We ran ωB97X-D3(BJ) on gaseous AlCl2(OtBu)⁺ (doublet, cation of: (tert-butoxo)dichloroaluminium) and found that its vibrational zero-point energy is 3.468 eV.
We ran r²SCAN on Ti on Al's site paired with one Al vacancy in Al3Ti (I4/mmm) (D022 structure) (remark: this method missed its lab check on diffusion in compounds; its lowest form is Ti vacancy plus 2 × Ti on Al's site; uses lower magnetic states in which it wasn't relaxed) and found that its migration barrier perpendicular to the c axis is 1.57 eV, its Ea for diffusion in the a–b plane, formation energy included, stoichiometric material at 300 °C is 4.87 eV, its transition-state energy for basal-plane migration, referenced to the unreconstructed defect is 1.29 eV, its activation energy for migration along [001] is 2.04 eV, its Ea of diffusion along [001], formation energy included, stoichiometric material at 300 °C is 5.34 eV and its migration energy along c, referenced to the lowest-energy metastable state on the migration path is 1.76 eV.
We ran HSE06 on r2SCAN+rVV10 geometries on the polar Pca2₁ phase of HfO2 with 3.12 cat.% Ba and compensating vacancies on 1.56% of O sites (0 GPa, one Hf31BaO63 quasirandom supercell, lowest of the unconstrained ferroelectric switching paths found, 32 formula units) and found that its calculated band-gap energy (at the transition state) is 5.49 eV.
When the ZrCl4/monoclinic HfO2(-111) adsorption system, bare surface (coverage 0.76 × 10¹⁴ cm⁻², molecular state) is calculated with ωB97M-V//r2SCAN+rVV10 (remark: not checked against measurements; partly dissociated, with a bond stretched by over 18%), the adsorption energy, defined as E(adsorbate/surface) − E(surface) − E(free adsorbate) is -3.78 eV.
When an ordered monolayer of the amine C18H39N (R-NH2 → RNH2*, R = octadecyl) on clean Mo(110) (surface density 3.58 molecules per nm², 1 in each cell) is calculated with r2SCAN+rVV10 on rev-vdW-DF2 geometries (remark: not checked against measurements), the ΔE_rxn per molecule (vs uncoated surface + gas, negative if favourable) is -2.75 eV and the work function of the surface without the monolayer is 4.76 eV.
We ran r²SCAN on an In atom (with a share of the trapped electrons; neighbours O at 2.09, 2.13, 2.18 and 2.42 Å; nearest metal Zn at 2.67 Å; 1.81 Å from the defect) at an O vacancy (charge 0; the missing O was bonded to 2 In, 1 Ga and 1 Zn; nearest metals In at 1.8 Å, Zn at 1.9 Å, Ga at 2.2 Å, In at 2.7 Å and Zn at 3.2 Å) in amorphous InGaZnO4 (a-InGaZnO4) (remark: a learned potential made the glass) and found that its additional s electron count in the atom's sphere compared with its defect-free value is 0.14.
When dissociative electron attachment to gas-phase CF2=CH forming CF2C⁻ + H (parent molecule: 2,2-difluorovinyl radical) is calculated with CCSD(T)//ωB97X-D3(BJ) (remark: not checked against measurements), the thermodynamic threshold (T = 0 K) is 2.06 eV.
We ran ωB97M-V//ωB97X-D3(BJ) on gaseous RuO(dmbd)(CO)2 (dmbd: 2,3-dimethylbutadiene) and found that its triplet energy relative to the singlet state is 0.0 kJ mol⁻¹.
We ran r2SCAN+rVV10 on nonpolar orthorhombic Pbcn HfO2 co-doped with 6.25 cat.% Y and 6.25 cat.% Sc and charge-compensated by vacancies on 3.12% of the oxygen sites (unstressed, disorder represented by a single Hf28Y2Sc2O62 quasirandom cell) and found that its average Bader charge of Y is 2.26 e, its average Bader charge of Hf is 2.73 e, its average Bader charge of Sc is 2.11 e and its average Bader charge of O is -1.37 e.
We ran r2SCAN+rVV10 on Cr in an interstitial position in wurtzite CdSe and found that its r_min(Cr–Se), charge state q = +2 is 2.70 Å and its r_min(Cr–Se), charge state q = +1 is 2.82 Å.
When the reaction Sc(Me-amd)2* → Sc(CH3NC(CH3)NCH2)(Me-amd)* + H* on Al/Sc-terminated Al3Sc(111) (Me-amd: N,N'-dimethylacetamidinate) is calculated with rev-vdW-DF2 (remark: this method puts whole depositions too far uphill), the reaction energy E_rxn, non-interacting separate adsorbates is -0.01 eV.
When a 3-layer stack of BN in Ab Ca Ab stacking (sites lettered from the bottom, anions in capitals) is calculated with LDA (remark: not checked against measurements; the LDA lacks long-range dispersion), the interlayer binding energy per interface is 10.33 meV/Å².
When an O atom (bonded to 3 In and 1 Zn; 2.74 Å from the defect) at an O vacancy holding one H (charge +1; as H on metal; the missing O was bonded to 2 In, 1 Ga and 1 Zn; nearest metals In at 2.1 Å, Ga at 2.1 Å, In at 2.2 Å, Zn at 2.4 Å and Zn at 3.4 Å) in a-InGaZnO (In:Ga:Zn = 4:1:1) is calculated with HSE06 on r2SCAN geometries (remark: such values missed their lab check; a learned potential made the glass), the ¹⁷O NMR quadrupolar coupling parameter C_Q is 1.73 MHz.
When the band of the antisymmetric Si-O stretch of O bonded to two Si (one mode per cell) at the reacting site before the step O-H* + O-SiCl3* → (O)2SiCl2* + HCl (earlier: SiCl4 binds at O-H and loses Cl as HCl) on amorphous SiO2 with 4.1 OH per nm² (1.5 nm² cell) is calculated with PBEsol (remark: not checked against measurements; one small patch, and a learned potential made the glass), the infrared intensity I⊥ (per cell, field perpendicular to the surface plane) is 110 km/mol.
We ran rev-vdW-DF2 on the elementary step Al(CH3)2Cl2* + Ti(CH3)Cl2* → Ti(CH3)2Cl2* + Al(CH3)Cl2* on the Al-terminated (110) surface of γ-TiAl (remark: this method puts whole depositions too far uphill) and found that its reaction energy E_rxn, non-interacting separate adsorbates is -0.59 eV.
We ran harmonic transition-state theory on optB88-vdW//rev-vdW-DF2 on splitting of chemisorbed CNH into adsorbed CN and a hydrogen adatom on Si-terminated Mo3Si(110) (remark: the same calculation in rev-vdW-DF2 missed its lab check on barriers) and found that its 200 °C forward rate constant, log10(k/s⁻¹) is 3.1, its 300 °C forward rate constant, log10(k/s⁻¹) is 4.6, its 400 °C forward rate constant, log10(k/s⁻¹) is 5.6 and its log₁₀(k_−1/s⁻¹), reverse step, per site with θ = 1 for each reacting adsorbate, T = 300 °C is 9.6.